Cd2MgS2Se in P3m1 / PBE / ΔEf: -0.86 eV/atom
MgAgAs-type LuNiSb / PET-OMat-S+D3(BJ) (machine-learned potential) / ΔEf: -0.92 eV/atom
Au3CuSn4 in P-3m1 / revPBE / ΔEf: -0.05 eV/atom
TiVCrN3 in P3m1, trigonal / SevenNet-0 (machine-learned potential) (remark: doubtful: it relaxed to a cell whose proportions differ from the given one's by over 8%) / ΔEf: -1.09 eV/atom
Sn5C3 in P-43m / MACE-MPA-0 (machine-learned potential) / ΔEf: 0.81 eV/atom
Li7NbO6 in R3, rhombohedral / r2SCAN (remark: doubtful: it includes the strain energy of another functional's geometry) / ΔEf: -2.29 eV/atom
Au6CSi2 in P-62m / PET-OMat-S (machine-learned potential) / ΔEf: 0.53 eV/atom
cubic BaTiO3 in Pm-3m / PBE / ΔEf: -3.09 eV/atom [experimental value: BaTiO3 (P4mm): formation enthalpy -1659.8 kJ/mol (298 K)]
InAl2N2As in P3m1, trigonal / optB88-vdW / ΔEf: -0.46 eV/atom
ThAsSe in P4/nmm / PBEsol / ΔEf: -1.47 eV/atom
LaYTa2O8 in P2 / PBEsol / ΔEf: -3.34 eV/atom
WGe in P213 / PET-OMat-S (machine-learned potential) / ΔEf: 0.12 eV/atom
GeSi5N8 in R-3m, rhombohedral / PET-OMat-S (machine-learned potential) / ΔEf: -0.81 eV/atom
Hf3NbO8 in Pm-3m, cubic / MACE-MPA-0 (machine-learned potential) / ΔEf: -3.36 eV/atom
SnSi4C5 in Imm2, orthorhombic / AM05 (remark: doubtful: it includes the strain energy of another functional's geometry) / ΔEf: 0.00 eV/atom
Ge4SSe3 in Pmmm / PBEsol / ΔEf: -0.24 eV/atom
RuTaO4 in Cmmm, orthorhombic / LAK (remark: doubtful: it includes the strain energy of another functional's geometry) / ΔEf: -2.25 eV/atom
YScAl2N4 in P2/m, monoclinic / PBEsol (remark: doubtful: it includes the strain energy of another functional's geometry) / ΔEf: -1.48 eV/atom
IrZrP2 in P4/nmm, tetragonal / PBE / ΔEf: -0.81 eV/atom
Zn2SSe in R-3m, rhombohedral / WC / ΔEf: -0.54 eV/atom
Na3AsS4 in P-43m, cubic / PBEsol / ΔEf: -0.72 eV/atom
Zr4TiN5 in R-3m, rhombohedral / r2SCAN / ΔEf: -1.96 eV/atom
MgSn3O4 in P4/mmm, tetragonal / PBEsol (remark: doubtful: it includes the strain energy of another functional's geometry) / ΔEf: -1.38 eV/atom
rhombohedral Al4C3 in R-3m, rhombohedral / LDA / ΔEf: -0.14 eV/atom [experimental value: formation enthalpy -50 kcal/mol]
Sr6SnPbO2 in Fm-3m, cubic / LDA (remark: doubtful: it includes the strain energy of another functional's geometry) / ΔEf: -1.68 eV/atom
HfZrTa2O8 in P-4m2 / MACE-MPA-0 (machine-learned potential) / ΔEf: -3.07 eV/atom
Pb4S2TeSe in Pm, monoclinic / rVV10 / ΔEf: -0.55 eV/atom
La2ScLuO6 in Pm, monoclinic / SevenNet-0 (machine-learned potential) / ΔEf: -3.49 eV/atom
Ag6MnO5 in Cmcm, orthorhombic / PBE+U / ΔEf: -0.57 eV/atom
Sn3CO8 in P3m1 / PBE / ΔEf: -0.96 eV/atom
HfRu2N3 in P-3m1, trigonal / MACE-MPA-0 (machine-learned potential) (remark: doubtful: it relaxed to a cell whose proportions differ from the given one's by over 8%) / ΔEf: -0.22 eV/atom
NiAl6 in I4/mmm, tetragonal / PBE / ΔEf: -0.18 eV/atom